First-principles data

Crystal, Case, Functional, Remark, Result
Al(Me-amd)(C2H5)2 adsorption on the Al/Ni-terminated (110) surface of NiAl, "Me-amd: N,N'-dimethylacetamidinate", optB88-vdW//rev-vdW-DF2, the same calculation in rev-vdW-DF2 missed its lab check, "adsorption energy E_ads (negative = bound) -1.56 eV; ΔE_form (ref. Al(s), CH4(g), NH3(g), H2(g)) 4.25 eV"
Rh(111) with adsorbed AsH3 and no other surface species or termination layer, "molecular adsorbate, areal density 1.01 nm⁻²", r2SCAN+rVV10, "this method missed its lab check; at best metastable, as a reacted form is lower in r2SCAN+rVV10", adsorption energy (negative if bound) -1.50 eV
OCH3 on hydroxylated α-Al2O3(0001) with 15.3 bridging OH per nm², "molecular adsorbate, areal density 0.73 nm⁻²", RPBE-D3//r2SCAN+rVV10, not checked against measurements, adsorption energy (negative if bound) -0.56 eV
"acetylacetone (enol) adsorbed on Si0.5Ge0.5(100)-(2×1), with one H on each dimer atom", "molecular adsorbate, areal density 0.82 nm⁻²", RPA@PBEsol//r2SCAN+rVV10, "not checked against measurements; one random arrangement of the alloy; at best metastable, as a reacted form is lower in r2SCAN+rVV10", adsorption energy (negative if bound) -0.36 eV
"O2 adsorbed on Ru(0001), with a full layer of H in fcc hollows", "coverage 0.99 per nm², intact", RPBE, "not checked against measurements; at best metastable, as a reacted form is lower in r2SCAN+rVV10; a bond of the surface opens", adsorption energy (negative if bound) 0.02 eV
H2S on clean GaP(110), "molecular adsorbate, areal density 0.80 nm⁻²", rev-vdW-DF2//r2SCAN+rVV10, the same calculation in r2SCAN+rVV10 missed its lab check, adsorption energy (negative if bound) -0.85 eV
adsorbed SiF4 on β-Si3N4(0001) with surface densities of 6.0 nm⁻² OH and 6.0 nm⁻² NH, "molecular adsorbate, areal density 0.67 nm⁻²", ωB97M-V//r2SCAN+rVV10, "not checked against measurements; the surface is metastable, as it has a lower form", adsorption energy (negative if bound) -0.38 eV
EtSH adsorbed on α-cristobalite SiO2(101) with 2.4 OSiMe3 and 2.4 OH per nm², "molecular adsorbate, areal density 0.61 nm⁻²", RPA+rSE@PBEsol//r2SCAN+rVV10, not checked against measurements; one of several forms of this termination, adsorption energy (negative if bound) -0.50 eV
CpH adsorbed on Ni(111), -, r2SCAN+rVV10//rev-vdW-DF2, the same calculation in rev-vdW-DF2 missed its lab check, adsorption energy E_ads (negative = bound) -1.86 eV; formation energy w.r.t. CH4(g) + H2(g) 4.91 eV
"SiH4/Ge(100)-p(2×2), clean surface with buckled dimers", "molecular adsorbate, areal density 0.78 nm⁻²", RPA@PBEsol//r2SCAN+rVV10, not checked against measurements, adsorption energy (negative if bound) -0.21 eV
"SF4 on the Si(100)-(2×1):Cl surface, one Cl on every dimer atom", "molecular adsorbate, areal density 0.85 nm⁻²", ωB97M-V//r2SCAN+rVV10, "not checked against measurements; at best metastable, as a reacted form is lower in r2SCAN+rVV10", adsorption energy (negative if bound) -0.24 eV
"Si(nPr)(OMe)3 adsorbed on amorphous Si2N2O with 1.7 NH2, 3.4 OH and 3.4 NH per nm²", "molecular adsorbate, areal density 0.85 nm⁻²", HSE06-D3//r2SCAN+rVV10, "not checked against measurements; one small patch, and a learned potential made the glass; the surface is metastable, as it has a lower form", adsorption energy (negative if bound) -0.96 eV